Computed values

anatase TiO$_{2}$/HfO$_{2}$ (100) superlattice, alternating 3 and 1 cation layers, stress-free, space group P21/m
functional: r²SCAN+rVV10
remark: not checked against measurements
effective coordination number of Hf: 5.9
largest displacement of Hf from its ideal site: 0.10 Å
largest displacement of O from its ideal site: 0.18 Å

sphalerite-type Al$_{0.67}$Sc$_{0.33}$N with Mg and Hf occupying 4.17% and 4.17% of the cation sublattice, respectively, fully relaxed, single Al$_{28}$Sc$_{16}$Hf$_{2}$Mg$_{2}$N$_{48}$ SQS
functional: r²SCAN+rVV10
effective coordination number of Hf: 4.0
mean bond length of Hf: 2.042 Å
effective coordination number of N: 3.8
mean bond length of N: 1.963 Å

Ba$_{4}$Hf$_{3}$O$_{10}$ in the Ruddlesden-Popper structure, I4/mmm phase, (001) film, biaxial strain of 0%
functional: r²SCAN+rVV10
remark: not checked against measurements
effective coordination number of Hf: 6
largest displacement of Hf from its ideal site: 0.03 Å
largest displacement of O from its ideal site: 0.03 Å